DFT results

We ran r2SCAN+rVV10 on a free-standing (001) slab of monoclinic (P21/c) HfO2 with 6 cation layers (p(2×1), clean surfaces, 1 Y on Hf sites plus 1 H interstitial per 53 Å², dopants in the central layers) (remark: not checked against measurements) and found that its solution energy for uptake of bixbyite Y2O3 and H2O and release of monoclinic HfO2 is 0.231 eV per Y and its absolute value of the change in the vacuum potential jump on dopant incorporation is 0.28 eV.